First-principles data

compound; case; method; result
saddle point for the gas-phase Rh(CH₂CHCH₂)(CO)₂ + SiCl(CH₃)₃ → RhCl(CO)₂ + Si(CH₂CHCH₂)(CH₃)₃ ligand-exchange reaction; step 1 of 2 along the singlet reaction coordinate; ωB97X-D3(BJ); "Si-C internuclear distance for the bond formed in going from reactants to products 3.50 Å; MBO(Si–C) for the bond formed during the reaction 0.03"
first transition state in the aqueous cleavage of the Si-C bond of Si(OH)3-CH2F (a cluster model of a low-k film, as made or after a plasma) by OH⁻; "3 further explicit waters, etchant at 1 mol/L, associative path; at this point: Si-O forms"; B3LYP-D4/C-PCM; "d(Si–C) for the bond to the leaving group 1.893 Å; magnitude of the imaginary vibrational frequency 163 1/cm; Si-O distance (forming bond) 2.386 Å; angle θ between the incipient bond and the bond to the leaving group (LG) 78 °"